Formula & Symmetry & System & Method & Remark & Result \\
\hline
L12 TaCo3 & Pm-3m & (111) surface, 6.3 Å film & PBE & - & work function 4.93 eV \\
CuCo$_{3}$ & I4/mmm, #139 & (100) face, slab thickness = 7.0 Å & MEAM (force field) & - & surface energy 1.89 J/m² \\
Sn$_{2}$NbS$_{4}$Se$_{2}$ & P3m1, #156 & neutral S-on-Se antisite defect (next to 3 Nb), 36-atom host supercell & optB86b-vdW & - & density of states within about 0.4 eV of the Fermi level 0.261 states/eV per atom \\
Ca2Ag7 & Cmcm & - & SCAN & - & density of states within about 0.4 eV of the Fermi level 0.367 states/eV per atom \\
D0a Ni$_{3}$Mo & - & (100) face, slab thickness = 8.3 Å & EAM (force field) & - & surface energy 1.69 J/m² \\
Hg$_{3}$CdTe$_{4}$ & P-43m, #215 & - & Stillinger-Weber (force field) & - & elastic Debye temperature 149.3 K \\
TiSiC$_{2}$ & P6$_{3}$mc, #186 & (11-20) face, slab thickness = 6.4 Å & optB88-vdW & doubtful: it includes the strain energy of another functional's geometry & surface energy 2.04 J/m² \\
SiO$_{2}$ & C222$_{1}$, #20 & (110) face, slab thickness = 13.2 Å & r²SCAN & - & mean distance to the nearest neighbour 1.581 Å; distance between the film's outermost nuclei 11.57 Å; shortest distance between two atoms 1.528 Å \\